Calculated properties

1. surface-fluorinated monoclinic HfO2(-111) (F areal density 18.3 nm⁻²), one impact of a neutral 25 eV Xe atom, normal incidence, aimed 0.1 Å from the highest Hf atom, on a line passing 0.54 Å from an F 1.8 Å above the top and 0.10 Å from an Hf at the top, slab at 0 K: r2SCAN molecular dynamics (remark: the total energy wasn't well conserved; one trajectory, not a mean) final kinetic energy Ek of the atoms left behind after a 426 fs simulation 6.82 eV, final ΔE_pot (t = 426 fs) 7.79 eV, dissipated energy E_diss from damping that mimics the surrounding solid (end of run, 426 fs) 9.76 eV
2. α-cristobalite SiO2(101) bearing 4.9 single silanols per nm² plus 2.5 added HF per nm², one impact of a neutral 25 eV Ar atom, incidence along the surface normal, lateral distance 1.30 Å to the O atom 1.1 Å below the top and 0.26 Å to the Si atom 2.1 Å below the top, slab temperature 0 K: r2SCAN molecular dynamics (remark: one trajectory, not a mean) final kinetic energy Ek of the atoms left behind after a 244 fs simulation 6.26 eV, final ΔE_pot (t = 244 fs) 5.59 eV, dissipated energy E_diss from damping that mimics the surrounding solid (end of run, 244 fs) 11.33 eV
3. initially adsorbate-free p(2×2) asymmetric-dimer Si(100) slab with F added at an areal density of 8.5 nm⁻², one impact of a neutral 25 eV Ar atom, along the normal, straight-in line passing 0.78 Å from F (z = +1.4 Å) and 0.24 Å from Si (z = −0.1 Å), z from the top, slab at 0 K: r2SCAN molecular dynamics (remark: one trajectory, not a mean) final kinetic energy Ek of the atoms left behind after a 517 fs simulation 4.63 eV, final ΔE_pot (t = 517 fs) 10.80 eV, dissipated energy E_diss from damping that mimics the surrounding solid (end of run, 517 fs) 9.42 eV